BiCo7O12 (Im-3) / PBE+U / E_f -1.28 eV atom⁻¹
W2Ti2Si3Ge (Pmm2) / PET-OMAD-S (machine-learned potential) / E_f -0.33 eV atom⁻¹